Compound  Symmetry  System  Functional  Remark  Result
La3Pt2Ge4  C2/m  (010) surface, 8.7 Å film  r2SCAN+D3(BJ)-ATM  -  near-Fermi-level density of states (DOS, window half-width ≈ 0.2 eV) 0.721 states/eV per atom
Sc2HfB6  P6/mmm  -  mBEEF  -  near-Fermi-level density of states (DOS, window half-width ≈ 0.2 eV) 0.235 states/eV per atom
(110) tetragonal Co₂CuAl₃ surface  #123  t_film = 10.0 Å  SOGGA  -  near-Fermi-level density of states (DOS, window half-width ≈ 0.2 eV) 0.471 states/eV per atom; spin polarization near EF -12.16 %; highest spin moment of any atom 0.731 Bohr magnetons
(100) tetragonal La₄SnSe₃ surface  #139  t_film = 12.3 Å  DFT-HSE06  -  near-Fermi-level density of states (DOS, window half-width ≈ 0.2 eV) 0.284 states/eV per atom
rhombohedral Ti₂PS₂  #166  -  vdW-DF3-opt2  -  near-Fermi-level density of states (DOS, window half-width ≈ 0.2 eV) 0.473 states/eV per atom
VZnGa₂  -  (100)-oriented film, ca. 9 Å thick, outermost vanadium exchanged for molybdenum  DFT-HSE06  -  near-Fermi-level density of states (DOS, window half-width ≈ 0.2 eV) 0.361 states/eV per atom; spin polarization near EF -20.85 %; highest spin moment of any atom 1.882 Bohr magnetons
Nb2Co7  C2/m  -  DFT-r2SCAN  doubtful  near-Fermi-level density of states (DOS, window half-width ≈ 0.2 eV) 1.004 states/eV per atom; spin polarization near EF -45.30 %; Voigt–Reuss–Hill shear modulus 76.01 GPa; Young's modulus E in the Hill approximation 202.2 GPa; highest spin moment of any atom 1.791 Bohr magnetons; Poisson's ratio from the Hill-averaged bulk and shear moduli 0.330
(110) tetragonal AgCu₂ surface  #139  t_film = 9.6 Å  rev-vdW-DF2  -  near-Fermi-level density of states (DOS, window half-width ≈ 0.2 eV) 0.251 states/eV per atom
tetragonal MnPt₂Al  #123  -  PBEsol+SOC  not the ground state  near-Fermi-level density of states (DOS, window half-width ≈ 0.2 eV) 0.365 states/eV per atom; highest spin moment of any atom 3.762 Bohr magnetons; maximum absolute local orbital moment 0.020 Bohr magnetons
Sr2NbO4  I4/mmm  (100) surface, 6.0 Å film  DFT-PBEsol  -  near-Fermi-level density of states (DOS, window half-width ≈ 0.2 eV) 0.505 states/eV per atom
(110) tetragonal PdAg₈ surface  #139  t_film = 12.1 Å  MVS  -  near-Fermi-level density of states (DOS, window half-width ≈ 0.2 eV) 0.233 states/eV per atom
orthorhombic Ta₂WMo₂  #42  -  DFT-r2SCAN  -  near-Fermi-level density of states (DOS, window half-width ≈ 0.2 eV) 0.558 states/eV per atom
(112̄0) rhombohedral SrMgNiGa surface  #160  t_film = 8.5 Å  HSE12s  -  near-Fermi-level density of states (DOS, window half-width ≈ 0.2 eV) 0.537 states/eV per atom
(001) K2NiF4-type Sr₂RuO₄ surface  -  t_film = 12.7 Å  DFT-r2SCAN  -  near-Fermi-level density of states (DOS, window half-width ≈ 0.2 eV) 0.506 states/eV per atom
Sc6Sn2N  Fm-3m  (111) surface, 20.5 Å film  r2SCAN+D3(BJ)-ATM  -  near-Fermi-level density of states (DOS, window half-width ≈ 0.2 eV) 1.120 states/eV per atom
(110) tetragonal MnCu₃Al₄ surface  #123  t_film = 4.1 Å  DFT-r2SCAN  -  near-Fermi-level density of states (DOS, window half-width ≈ 0.2 eV) 0.376 states/eV per atom; highest spin moment of any atom 4.090 Bohr magnetons